Crystal & Symmetry & Case & Theory & Calculated min. direct gap [eV] & expt. \\
\hline
InAl3N4 & Cm & on the lattice of GaAl3N4 & PBE0 & 4.983 & - \\
clausthalite (lead(II) selenide) & - & +3% uniaxial deformation along [110], cell otherwise fixed & GW (G0W0 from PBEsol) & 0.760 & unstrained PbSe (rocksalt, Fm-3m): smallest direct gap 0.29 eV (300 K) \\